t-phase Hf0.5Zr0.5O2 (P42/nmc) with 6.25% Ba (cation-site basis) and 3.12% compensating O vacancies (O-site basis), -2% biaxial strain relative to the polar phase's (001) plane, lowest-energy orientation for this phase, one Hf15Zr15Ba2O62 SQS cell / DFT-LDA (remark: the same calculation in r2SCAN+rVV10 missed its lab check; the tetragonal cell is distorted, and is tetragonal only on average) / average clamped static dielectric constant: 26.6 / out-of-plane static permittivity at constant strain, with the four-fold axis perpendicular to the film: 24.2 / minimum principal static dielectric constant (clamped, constant strain): 23.1 / intermediate principal component of the static permittivity tensor (clamped): 26.7 / largest principal static εr at constant strain: 30.0
vacancy-compensated monoclinic P21/c ZrO2 (6.25 cation% Al, 1.56% of O sites vacant) with the dopants in successively filled adjacent cation layers perpendicular to [010] of the polar phase, relaxed lattice, Zr30Al2O63 simulation cell / DFT-LDA / average clamped static dielectric constant: 19.2 / minimum principal static dielectric constant (clamped, constant strain): 16.8 / intermediate principal component of the static permittivity tensor (clamped): 19.7 / largest principal static εr at constant strain: 21.2
anatase TiO2 co-doped with 1 Dy substituting for Ti and 1 interstitial H per 8 formula units, lowest-energy config. found, stress = 0, SG P1, ideal anatase axes, a ≤ b, single domain, const. strain, T = 0 K / DFT (PBEsol) (remark: the same calculation in r2SCAN+rVV10 missed its lab check; functionals disagree over twofold along one direction; the cell is polar, so this may be a frozen ferroelectric's response) / orientationally averaged static dielectric constant: 55.5 / εs along a: 43.4 / static dielectric constant along b: 97.5 / static dielectric constant along c: 25.4
t-phase HfO2 (P42/nmc) with 6.25% Sc (cation-site basis) and 1.56% compensating O vacancies (O-site basis), zero pressure, one Hf30Sc2O63 SQS / r²SCAN+rVV10 (remark: this method missed its lab check; functionals disagree widely) / average clamped static dielectric constant: 66.7 / minimum principal static dielectric constant (clamped, constant strain): 18.1 / intermediate principal component of the static permittivity tensor (clamped): 86.5 / largest principal static εr at constant strain: 95.6
t-phase Hf0.5Zr0.5O2 (P42/nmc) with 6.25% Lu (cation-site basis) and 1.56% compensating O vacancies (O-site basis), +2% biaxial strain relative to the polar phase's (111) plane, lowest-energy orientation for this phase, one Hf15Zr15Lu2O63 SQS cell / DFT-LDA (remark: the same calculation in r2SCAN+rVV10 missed its lab check; the tetragonal cell is distorted, and is tetragonal only on average) / average clamped static dielectric constant: 35.1 / strain-clamped static relative permittivity normal to the film, c axis at about 55° to the normal: 24.8 / minimum principal static dielectric constant (clamped, constant strain): 21.2 / intermediate principal component of the static permittivity tensor (clamped): 28.9 / largest principal static εr at constant strain: 55.2
t-phase HfO2 (P42/nmc) with 6.25% Er (cation-site basis) and 1.56% compensating O vacancies (O-site basis), -2% biaxial strain relative to the polar phase's (111) plane, lowest-energy orientation for this phase, one Hf30Er2O63 SQS cell / r2SCAN meta-GGA (remark: the same calculation in r2SCAN+rVV10 missed its lab check; the tetragonal cell is distorted, and is tetragonal only on average) / average clamped static dielectric constant: 29.6 / strain-clamped static relative permittivity normal to the film, c axis at about 55° to the normal: 25.9 / minimum principal static dielectric constant (clamped, constant strain): 18.0 / intermediate principal component of the static permittivity tensor (clamped): 30.1 / largest principal static εr at constant strain: 40.7
(Gd, Ta) co-doped monoclinic Hf0.5Zr0.5O2 (P21/c) with 6.25% Gd and 6.25% Ta on the cation sites, zero pressure, one Hf14Zr14Gd2Ta2O64 SQS / r²SCAN+rVV10 / average clamped static dielectric constant: 19.2 / minimum principal static dielectric constant (clamped, constant strain): 15.5 / intermediate principal component of the static permittivity tensor (clamped): 20.2 / largest principal static εr at constant strain: 21.8
rs-MgO (16-f.u. supercell, 2 Mg replaced with Sr), one quasi-random cell, stress-free, space group Fmmm, pseudocubic axes a ≤ b ≤ c, single domain at 0 K and fixed strain / DFT (PBEsol) (remark: the same calculation in r2SCAN+rVV10 missed its lab check; r2SCAN+rVV10 misses the rise in permittivity seen in real (Be,Mg)O films) / orientationally averaged static dielectric constant: 17.9 / εs along a: 16.9 / static dielectric constant along b: 16.9 / static dielectric constant along c: 20.0
P21/c monoclinic phase of ZrO2 with N dopants at 3.12% of anion sites and charge-neutralizing O vacancies at 1.56% of sites, Zr32O61N2 cell, energetically most favorable orientation of this phase when held to the polar phase's (111) plane at -2% equibiaxial strain / r²SCAN+rVV10 (remark: not checked against measurements; the monoclinic phase is strongly distorted) / average clamped static dielectric constant: 23.4 / εzz(0) at fixed strain, z along the film normal, long axis ≈55° and twofold axis ≈55° from z, z within its acute angle: 23.4 / tr(ε∞)/3: 4.98 / minimum principal static dielectric constant (clamped, constant strain): 17.7 / intermediate principal component of the static permittivity tensor (clamped): 23.5 / largest principal static εr at constant strain: 29.0
Al,Ga-codoped polar orthorhombic (Pca2_1) ZrO2 with Al on 6.25% and Ga on 6.25% of the cation sites and compensating vacancies on 3.12% of the O sites, zero pressure, one Zr28Al2Ga2O62 SQS / r2SCAN meta-GGA (remark: the polar phase is strongly distorted) / average clamped static dielectric constant: 27.7 / low-frequency dielectric constant along [100], the long axis, at constant strain: 20.8 / static dielectric constant along b at fixed strain: 28.9 / static dielectric constant along the polar c axis at fixed strain: 33.5
Pb-substituted Ruddlesden-Popper Sr3Ti2O7 (4 Pb on Sr sites per 2 f.u.), lowest arrangement found, stress-free, space group P-1, the ideal Ruddlesden-Popper cell's axes a ≤ b, single domain at 0 K and fixed strain / DFT-LDA (remark: the same calculation in r2SCAN+rVV10 missed its lab check; a very soft mode makes the permittivity uncertain along one axis; functionals give different space groups) / orientationally averaged static dielectric constant: 73.4 / εs along a: 83.8 / static dielectric constant along b: 30.7 / static dielectric constant along c: 106
germanium-doped Hf0.5Zr0.5O2 in the polar Pca2_1 phase, Ge on 6.25% of cation sites, (111) film, in-plane biaxial strain -2%, a single quasi-random Hf15Zr15Ge2O64 configuration / r²SCAN+rVV10 (remark: not checked against measurements) / average clamped static dielectric constant: 24.2 / static relative permittivity εr along the film normal at constant strain: 27.0 / tr(ε∞)/3: 4.85 / low-frequency dielectric constant along [100], the long axis, at constant strain: 18.9 / static dielectric constant along b at fixed strain: 25.1 / static dielectric constant along the polar c axis at fixed strain: 28.6
rutile TiO2 codoped with 1 Be_Ti and 2 Ta_Ti per 16 f.u., lowest-energy config. found, zero-stress cell, s.g. Cm, ideal-rutile axes a ≤ b, monodomain, const. strain, 0 K / r²SCAN+rVV10 with PBEsol's Born charges and ε∞ (remark: this method missed its lab check; the rutile cell is partly reconstructed; the rutile cell can't hold a distortion that may lower it; the cell is polar, so this may be a frozen ferroelectric's response; undoped rutile TiO2 comes out much too soft) / orientationally averaged static dielectric constant: 134 / εs along a: 104 / static dielectric constant along b: 117 / static dielectric constant along c: 182
Al-substituted perovskite SrHfO3 (1 Al_Hf + 1 H_i per 8 f.u.), 0 K clamped monodomain response, lowest-energy atomic arrangement found, zero-stress geometry in P1, axes apc ≤ bpc ≤ cpc / DFT (PBEsol) (remark: the same calculation in r2SCAN+rVV10 missed its lab check; the cell is polar, so this may be a frozen ferroelectric's response) / orientationally averaged static dielectric constant: 32.3 / εs along a: 30.7 / static dielectric constant along b: 32.3 / static dielectric constant along c: 33.9
anatase TiO2 co-doped with 1 In substituting for Ti and 1 interstitial Li per 8 formula units, clamped single-domain crystal at 0 K, lowest-energy atomic arrangement found, optimized at zero stress, space group Cm, referred to ideal anatase axes a ≤ b / DFT (PBEsol) (remark: the same calculation in r2SCAN+rVV10 missed its lab check; a very soft mode makes the permittivity uncertain along one axis; functionals disagree over twofold along one direction; the cell is polar, so this may be a frozen ferroelectric's response) / orientationally averaged static dielectric constant: 135 / εs along a: 57.1 / static dielectric constant along b: 319 / static dielectric constant along c: 28.9
tetragonal (P42/nmc) HfO2 with Co on 3.12% of the cation sites and compensating vacancies on 1.56% of the O sites, stress-free, one quasi-random Hf31CoO63 cell / r²SCAN+rVV10 (remark: this method missed its lab check; the cell is held, and may deform if free; linear only in small fields; functionals disagree widely) / average clamped static dielectric constant: 77.9 / minimum principal static dielectric constant (clamped, constant strain): 18.7 / intermediate principal component of the static permittivity tensor (clamped): 84.1 / largest principal static εr at constant strain: 130.8
monoclinic (P21/c) ZrO2 with Al on 6.25% of cation sites and F on 3.12% of anion sites, zero pressure, one Zr30Al2O62F2 SQS / HSE06 hybrid DFT / average clamped static dielectric constant: 19.3 / minimum principal static dielectric constant (clamped, constant strain): 16.1 / intermediate principal component of the static permittivity tensor (clamped): 20.2 / largest principal static εr at constant strain: 21.7
tetragonal (P42/nmc) ZrO2 with Y on 12.5% of the cation sites, Ti on 6.25% of the cation sites and compensating vacancies on 3.12% of the O sites, stress-free, one quasi-random Zr26Y4Ti2O62 cell / r²SCAN+rVV10 (remark: this method missed its lab check; the tetragonal cell is distorted, and is tetragonal only on average; the cell is held, and may deform if free) / average clamped static dielectric constant: 33.0 / minimum principal static dielectric constant (clamped, constant strain): 26.3 / intermediate principal component of the static permittivity tensor (clamped): 36.0 / largest principal static εr at constant strain: 36.8
Hf0.5Zr0.5O2 (monoclinic, P21/c), -3% biaxial strain relative to the polar phase's (101) plane, lowest-energy orientation for this phase, one Hf16Zr16O64 SQS cell / r2SCAN meta-GGA (remark: not checked against measurements; the monoclinic phase is strongly distorted) / average clamped static dielectric constant: 25.5 / static permittivity normal to the film (at fixed strain, with its long axis at about 45° to the film's normal, its twofold axis in the film's plane and the normal within its acute angle): 20.9 / tr(ε∞)/3: 4.70 / minimum principal static dielectric constant (clamped, constant strain): 16.7 / intermediate principal component of the static permittivity tensor (clamped): 22.1 / largest principal static εr at constant strain: 37.6
Y/Nb co-substituted Pca2₁ ZrO2 (Y on 3.12% of cation sites, Nb on 3.12% of cation sites), zero pressure, one Zr30YNbO64 SQS / DFT (PBEsol) / average clamped static dielectric constant: 26.8 / low-frequency dielectric constant along [100], the long axis, at constant strain: 23.1 / static dielectric constant along b at fixed strain: 29.5 / static dielectric constant along the polar c axis at fixed strain: 28.0
Al/Ta co-substituted Pca2₁ ZrO2 (Al on 3.12% of cation sites, Ta on 3.12% of cation sites), zero pressure, one Zr30AlTaO64 SQS / HSE06 hybrid DFT / average clamped static dielectric constant: 25.5 / low-frequency dielectric constant along [100], the long axis, at constant strain: 20.9 / static dielectric constant along b at fixed strain: 27.7 / static dielectric constant along the polar c axis at fixed strain: 27.9
(Ca, Ta) co-doped monoclinic ZrO2 (P21/c) with 3.12% Ca and 6.25% Ta on the cation sites, zero pressure, one Zr29Ta2CaO64 SQS / HSE06 hybrid DFT / average clamped static dielectric constant: 19.7 / minimum principal static dielectric constant (clamped, constant strain): 16.3 / intermediate principal component of the static permittivity tensor (clamped): 20.5 / largest principal static εr at constant strain: 22.2
monoclinic P21/c ZrO2 with 12.5% cation-site Sb doping and 3.12% of O sites vacant for charge compensation, zero pressure, one Zr28Sb4O62 SQS / HSE06 hybrid DFT / average clamped static dielectric constant: 22.8 / minimum principal static dielectric constant (clamped, constant strain): 18.9 / intermediate principal component of the static permittivity tensor (clamped): 23.0 / largest principal static εr at constant strain: 26.4
perovskite compound CaZrO3, film with 0% equibiaxial strain in the (110) plane, P-1 symmetry, axes apc ≤ bpc, monodomain, cell fully clamped, 0 K / DFT (PBEsol) (remark: not checked against measurements) / orientationally averaged static dielectric constant: 43.6 / static εr perpendicular to the film surface: 51.8 / εs along a: 67.0 / static dielectric constant along b: 32.2 / static dielectric constant along c: 31.7
lanthanum and scandium co-doped monoclinic HfO2 (P21/c) on 3.12% and 3.12% of cation sites respectively, with 1.56% of O sites vacant for charge compensation, zero pressure, one Hf30LaScO63 SQS / r2SCAN meta-GGA / average clamped static dielectric constant: 18.1 / minimum principal static dielectric constant (clamped, constant strain): 15.3 / intermediate principal component of the static permittivity tensor (clamped): 19.0 / largest principal static εr at constant strain: 20.1
polar Pca2₁ ZrO2 with cation-site La and anion-site F fractions of 6.25% and 3.12% respectively, zero pressure, one Zr30La2O62F2 SQS / HSE06 hybrid DFT / average clamped static dielectric constant: 25.8 / low-frequency dielectric constant along [100], the long axis, at constant strain: 21.2 / static dielectric constant along b at fixed strain: 27.7 / static dielectric constant along the polar c axis at fixed strain: 28.5
La/Nb co-substituted Pca2₁ ZrO2 (La on 6.25% of cation sites, Nb on 6.25% of cation sites), (001) film, in-plane biaxial strain +2%, a single quasi-random Zr28La2Nb2O64 configuration / DFT-LDA (remark: not checked against measurements) / average clamped static dielectric constant: 29.5 / static relative permittivity εr along the film normal at constant strain: 30.4 / tr(ε∞)/3: 5.57 / low-frequency dielectric constant along [100], the long axis, at constant strain: 24.3 / static dielectric constant along b at fixed strain: 33.8 / static dielectric constant along the polar c axis at fixed strain: 30.4
Si-doped tetragonal ZrO2 (P42/nmc) with 3.12% of the cation sites substituted, zero pressure, one Zr31SiO64 SQS / HSE06 hybrid DFT (remark: the same calculation in r2SCAN+rVV10 missed its lab check) / average clamped static dielectric constant: 45.3 / minimum principal static dielectric constant (clamped, constant strain): 19.9 / intermediate principal component of the static permittivity tensor (clamped): 58.0 / largest principal static εr at constant strain: 58.0
polar orthorhombic (Pca21) Hf0.5Zr0.5O2 with La on 3.12% of the cation sites, Ga on 3.12% of the cation sites and compensating vacancies on 1.56% of the O sites, stress-free, one quasi-random Hf15Zr15LaGaO63 cell / DFT-LDA / average clamped static dielectric constant: 23.2 / low-frequency dielectric constant along [100], the long axis, at constant strain: 21.0 / static dielectric constant along b at fixed strain: 24.4 / static dielectric constant along the polar c axis at fixed strain: 24.3
monoclinic (P21/c) HfO2 with Al on 6.25% of the cation sites and P on 6.25% of the cation sites, stress-free, one quasi-random Hf28Al2P2O64 cell / r2SCAN meta-GGA / average clamped static dielectric constant: 17.0 / minimum principal static dielectric constant (clamped, constant strain): 14.5 / intermediate principal component of the static permittivity tensor (clamped): 16.8 / largest principal static εr at constant strain: 19.7
Y/V co-doped tetragonal ZrO2 (P42/nmc) with 3.12% Y and 3.12% V on the cation sites, zero pressure, one Zr30YVO64 SQS / DFT (PBEsol) (remark: the same calculation in r2SCAN+rVV10 missed its lab check) / average clamped static dielectric constant: 43.7 / minimum principal static dielectric constant (clamped, constant strain): 22.4 / intermediate principal component of the static permittivity tensor (clamped): 52.7 / largest principal static εr at constant strain: 55.9
polar o-Hf0.5Zr0.5O2 with 6.25% of the cations replaced by Y and 1.56% of the O sites left vacant as compensation, (001) film, in-plane biaxial strain -3%, a single quasi-random Hf15Zr15Y2O63 configuration / DFT (PBEsol) (remark: not checked against measurements) / average clamped static dielectric constant: 22.5 / static relative permittivity εr along the film normal at constant strain: 25.3 / tr(ε∞)/3: 5.27 / low-frequency dielectric constant along [100], the long axis, at constant strain: 19.1 / static dielectric constant along b at fixed strain: 22.9 / static dielectric constant along the polar c axis at fixed strain: 25.3